When a Ga atom (bonded to 3 N at 1.94 Å; 2.0 Å from the defect's centre; 3.5 Å into the Al0.25Ga0.75N from the interface at the N face (000-1) of GaN) at an N vacancy (charge +1; 4.1 Å into the Al0.25Ga0.75N from the interface at the N face (000-1) of GaN) in a stack of pseudomorphic Al0.25Ga0.75N on GaN(0001) is calculated with HSE06 ΔSCF (remark: atoms' shifts narrowly missed their lab check; one small model of the interface; the alloy is an ordered stand-in; includes this model's interface dipole), the Ga 2p BE shift (reference: mean line position inside defect-free GaN) is 0.64 eV. We ran HSE06 ΔSCF on r²SCAN geometries on a Ga atom (with a share of the trapped electrons; neighbours O at 1.89, 1.92 and 1.93 Å; nearest metal Zn at 2.37 Å; 3.08 Å from the defect) at an O vacancy holding one H (charge -1; as H on metal; the missing O was bonded to 2 Ga and 2 Zn; nearest metals Zn at 1.8 Å, Zn at 2.2 Å, Ga at 2.7 Å, Ga at 3.1 Å and Ga at 3.4 Å) in amorphous In-Ga-Zn oxide (In:Ga:Zn = 1:3:6) (remark: not checked against measurements; a learned potential made the glass; it may ionize in a larger cell; metals trap two of the electrons, and in HSE06 such forms are almost never as stable as charge +1; without the cell's charged background, about 0.2 eV higher per unit of positive charge) and found that its Ga 2p XPS binding energy shift vs. the mean over Ga atoms in the defect-free film is -0.74 eV. When a Ga atom (bonded to 1 F at 2.02 Å and 3 As at 2.43 to 2.50 Å; bonded to the added F; 1.4 Å into the In0.5Ga0.5As from the interface) at a Ga dangling bond (backed by three As) with added F (charge 0; 0.6 Å into the In0.5Ga0.5As from the interface) in a stack of Al2O3-on-In0.5Ga0.5As heterostructure with (110) substrate orientation is calculated with HSE06 ΔSCF (remark: atoms' shifts narrowly missed their lab check; one small model of the interface; the alloy is an ordered stand-in), the defect-induced shift in the Ga 2p binding energy of the same atom is 0.84 eV. We ran HSE06 ΔSCF on a Ga atom (bonded to 1 O at 1.87 Å and 3 N at 1.92 to 2.07 Å; 2.8 Å from the defect's centre; 1.6 Å into the GaN from the interface) at an N vacancy with added 2 H (charge 0; spin moment 1 μB; 0.3 Å into the amorphous SiO2 from the interface) in a stack of SiO2-on-GaN heterostructure with (1-100) substrate orientation (remark: atoms' shifts narrowly missed their lab check; one small model of the interface; the mean of any spin-split line; atoms move off their sites; a lower structure may be missing) and found that its defect-induced shift in the Ga 2p binding energy of the same atom is -0.19 eV. We ran HSE06 ΔSCF on a Ga atom (bonded to 4 O at 1.85 to 1.87 Å; 3.8 Å from the defect's centre; 1.8 Å into the amorphous InGaZn4O7 from the interface) at an O vacancy with added 2 H (charge +4; 2.0 Å into the amorphous InGaZn4O7 from the interface) in a stack of amorphous HfO2 on an amorphous InGaZn4O7 substrate (remark: atoms' shifts narrowly missed their lab check; one small model of the interface; includes a wider rearrangement of the stack; the passivant doesn't stay bonded at the defect) and found that its defect-induced shift in the Ga 2p binding energy of the same atom is 1.10 eV. When a Ga atom (with a share of the trapped electrons; neighbours O at 1.92, 1.94 and 2.05 Å; nearest metal In at 2.87 Å; 2.45 Å from the defect) at interstitial H (charge -1; as a hydroxyl; nearest metals Ga at 2.4 Å, Ga at 2.5 Å, In at 2.6 Å, In at 2.7 Å and Zn at 3.2 Å) in amorphous In-Ga-Zn-O (In:Ga:Zn = 3:1:2) is calculated with r²SCAN ΔSCF (remark: not checked against measurements; a learned potential made the glass; it may ionize in a larger cell; metals trap two of the electrons, and in HSE06 such forms are almost never as stable as charge +1; without the cell's charged background, about 0.2 eV higher per unit of positive charge), the Ga 2p XPS binding energy shift vs. the mean over Ga atoms in the defect-free film is -0.55 eV. When F(N)–Cd(Ga) in GaN (charge -1, atom: Ga with 1 F at 1.88 Å and 3 N at 1.90 to 1.92 Å, 1.9 Å from the defect) is calculated with HSE06 ΔSCF on r²SCAN geometries (remark: such values missed their lab check, which had only other elements), the binding-energy shift of the Ga 2p photoemission peak from its position in the defect-free material is 0.22 eV. When a Ga atom (neighbours O at 1.87, 1.88, 1.91, 1.92 and 2.03 Å; nearest metal Ga at 2.81 Å) in amorphous Ga-Zn oxide (Ga:Zn = 5:1) (defect-free, quenched sample 4) is calculated with r²SCAN ΔSCF (remark: not checked against measurements; a learned potential made the glass), the Ga 2p XPS binding energy shift vs. the mean over Ga atoms in the defect-free film is -0.28 eV.